Simulation summary

r2SCAN meta-GGA gives Ba2Au2In (C2/c) an elastic constant (C11) of 50.0 GPa, an elastic constant (C12) of 27.7 GPa, an elastic constant (C13) of 30.3 GPa, an elastic constant (C22) of 61.0 GPa, an elastic constant (C23) of 33.8 GPa and an elastic constant (C33) of 65.9 GPa.